First-principles data

With DFT-HSE06, we obtain for Lu4Te3S2O2 (C2) (remark: doubtful: it includes the strain energy of another functional's geometry) an energy of mixing ΔE_mix (reference states: Lu4Te3S4 and Lu4Te3O4, both in space group C2/m) of 110.1 meV/atom.